{"compound": "BeZnCdTe3", "space_group": "Cc, No. 9", "method": "DFT (LDA)", "directionally averaged hole effective mass (harmonic mean) [m0]": 0.276}
{"compound": "LaY3Se8", "space_group": "Cm, No. 8", "method": "DFT-PBEsol", "density ρ [g cm⁻³]": 5.411, "mean nearest-neighbour distance [Å]": 2.693, "lattice parameter a [Å]": 16.97, "lattice parameter b [Å]": 4.530, "unit cell dimension c [Å]": 9.326, "conventional unit cell angle β [deg]": 117.4}
{"compound": "ordered Mg0.25Zn0.25Hg0.5O", "space_group": "P-1, No. 2", "method": "AM05", "directionally averaged hole effective mass (harmonic mean) [m0]": 1.196, "isotropic shear modulus μ (Hill approximation) [GPa]": 30.82, "Hill-averaged Young's modulus [GPa]": 83.57, "highest Γ-point phonon frequency of the simulation cell [cm^-1]": 609.6, "MgHgO2–ZnHgO2 mixing energy (C2/c endmembers as reference) [meV/atom]": 1.135, "Poisson's ratio (Voigt–Reuss–Hill average)": 0.356}
{"compound": "Ge2Si", "space_group": "I4/mcm, No. 140", "method": "LDA (VWN)", "DOS within ~0.2 eV of EF [states/eV per atom]": 0.401}